First-principles data

Calculations on NbWCo4 (F-43m) (-2.25% uniaxial strain along [110]) with PBEsol yield a near-Fermi-level density of states (DOS, window half-width ≈ 0.2 eV) of 1.657 states/eV per atom, a spin polarization near the Fermi level of -5.90 %, a largest single-site spin moment (m_max) of 0.167 Bohr magnetons, a ΔE vs. the undeformed cell of 6.913 meV/atom and a uniaxial stress (+ tensile, − compressive) of -8.454 GPa.
Calculations on WMoS2Se2 (Cm) (+3.6% strain applied along the [001] axis) with PBE+D3(BJ) yield a m_h* (harmonic average over directions) of 0.682 m0, a ΔE vs. the undeformed cell of 13.57 meV/atom and a uniaxial stress (+ tensile, − compressive) of 6.511 GPa.
Calculations on Ti2CoAl (P4/mmm) with LDA yield a near-Fermi-level density of states (DOS, window half-width ≈ 0.2 eV) of 1.275 states/eV per atom, a Fermi velocity averaged over the Fermi surface of 1.727 10⁵ m/s and a largest single-site spin moment (m_max) of 0.002 Bohr magnetons.
Calculations on WPtS2Te2 (Cm) with PBEsol yield an avg. NN distance at the W site (6 neighbors) of 2.568 Å.